{"compound": "low-density SiO2 glass", "system": "one He atom, at one cell's bottleneck, in a ring of 9 Si and 9 O atoms, centred 2.69 Å from the nearest atom of the undisturbed glass, closest contact He to O 2.71 Å", "method": "r²SCAN+rVV10", "remark": "the glass is a bond-switching model", "length of the hop over the barrier [Å]": 4.1, "largest net move of an atom of the glass in the hop over the barrier [Å]": 0.0, "barrier of that single hop from its shallower side (at coarser settings) [eV]": 0.04, "barrier of that single hop from its deeper side (at coarser settings) [eV]": 0.04}